First-principles data

When the initial uptake of tetrakis(dimethylamido)hafnium after the inhibitor butanal (100 Pa; a layer with a one-molecule gap in each cell wherever it stays) on bare W(110) versus amorphous TiO2 with 4.1 OH per nm² (precursor at 10 Pa) is calculated with transition-state theory on rev-vdW-DF2//r2SCAN+rVV10 (no better than guessing on published processes) (remark: this method missed its lab check on sticking probabilities; first steps on ideal surfaces, not a film's selectivity; one patch of a glass that a learned potential made; this approach missed its lab check on selectivity; uptake on TiO2 is rough; uptake on W(110) may be too high), the decadic logarithm of the uptake rate ratio r(W(110))/r(TiO2) at 150 °C is -7.2, the decadic logarithm of the uptake rate ratio r(W(110))/r(TiO2) at 250 °C is -7.9 and the decadic logarithm of the uptake rate ratio r(W(110))/r(TiO2) at 350 °C is -8.3.